Calculated properties

Q: What does HSEsol give for LiSbBr₆ in R3̄, #148?
A: The computed band gap is 1.96 eV.